| Formula | Space group | System | Theory | Remark | Result |
|---|---|---|---|---|---|
| Co₂AgSn₄ | #166 | (0001) facet, 9.0 Å film | BEEF-vdW | doubtful | mean density of states in a window of roughly ±0.2 eV centred on E_F 0.665 states/eV per atom |
| paraelectric SbSI | Pnma | neutral Sb interstitial, 24-atom cell, from the pure elements | rVV10 | - | defect formation energy 2.6 eV |
| Au₅Cu₄Ga₂ | #12 | (100) facet, 4.3 Å film | PET-OMat-S (machine-learned potential) | - | E_surf 1.0 J/m2 |
| Mg₁₄CrGa | #187 | Cr_Mg⁰ center (next to 1 Cr, 1 Ga and 10 Mg), 32-atom cell, from the pure elements | PET-OMat-S (machine-learned potential) | - | defect formation energy 1.1 eV |
| Y₃Au₄Si₄ | #71 | Si_Au⁰ center (4-fold site), 33-atom cell, from the pure elements | BEEF-vdW | doubtful: it includes the strain energy of another functional's geometry | defect formation energy 0.8 eV |
| Y₃Au₃Ag₃InGa₂ | #44 | - | r2SCAN | - | volume 20 Å^3/atom |
| Sc2PBi | R-3m | - | PBEsol | - | C13 70.22 GPa; C33 117.8 GPa; C44 49.68 GPa; Poisson's ratio ν_H in the Hill approximation 0.358; polycrystalline longitudinal sound velocity 4.291 km s⁻¹; transverse elastic wave velocity in the polycrystal 2.018 km s⁻¹ |
| PbMn₂I₆ | #12 | - | r2SCAN+rVV10 | - | formation energy -1.1 eV/atom |
| Pt₂Ag₃ | #166 | Cd_Ag center (next to 6 Ag and 6 Pt), 1 in 21 | BEEF-vdW | - | mean density of states in a window of roughly ±0.4 eV centred on E_F 0.399 states/eV per atom |
| PdPt₃Ge₂ | #26 | V_Pt⁰ center (site 1 of 3), 24-atom cell | r2SCAN | - | mean density of states in a window of roughly ±0.4 eV centred on E_F 0.214 states/eV per atom |
| YFBr₂ | - | V_F⁰ center in a sheet, 36-atom cell | AM05 | - | ionization potential 3.7 eV |
| Zr₂Si | #140 | - | HSE06 | - | mean density of states in a window of roughly ±0.4 eV centred on E_F 0.391 states/eV per atom |